DFT results

r²SCAN predicts that CaMgCu2 [R-3m, No. 166] has a calcium electric field gradient (V_zz) of -2.61 ×10²¹ V/m², an asymmetry parameter of the electric field gradient at Ca of 0.00, a Ca quadrupolar coupling constant C_Q (absolute value) of 2.58 MHz, a highest zero-field quadrupole resonance frequency of the Ca nuclei of 0.552 MHz, a magnesium electric field gradient (V_zz) of 2.69 ×10²¹ V/m² and an asymmetry parameter of the electric field gradient at Mg of 0.00.

r²SCAN gives ErRh2Si2 [I4/mmm, No. 139] a reflectance at 450 nm of 43 %, a reflectance at 550 nm of 55 %, a reflectance at 633 nm of 57 % and a reflectance at 650 nm of 59 %.